Simulation summary

crystal	theory	interfacial energy γ [J/m2]
Si(001)/MoSi2 interface, with segregated Sb	r2SCAN	1.74
Cr on BeTe(110)	r2SCAN	1.89
InGaP2(110)/ScNi2Ga interface	r2SCAN	-0.07
Re on 3C-SiC(001)	r2SCAN	2.23
Si(111)/YSi interface	r2SCAN	0.84
ZnO(0001)/GdSi2 interface	r2SCAN	-3.95
α-Ga2O3(0001)/LaNi5 interface	r2SCAN	-1.70
InGaAs2(110)/RhTe interface	r2SCAN	0.41
SiGe(001)/ZrCu5 interface	r2SCAN	0.26
GaP(110)/VNi2Ga interface	r2SCAN	0.61
WP2 on β-Ga2O3(010)	r2SCAN	2.32
SiGe(110)/Ni2P interface	r2SCAN	0.60